We ran r2SCAN ΔSCF on HSE06 geometries on the mean line of the regular Si atoms inside the amorphous SiO2 in a stack of SiO2 on (111)-oriented Si (remark: one small model of the interface; includes this model's interface dipole) and found that its Si 2p binding energy relative to the Si valence band maximum, calibrated to one measured line is 103.26 eV.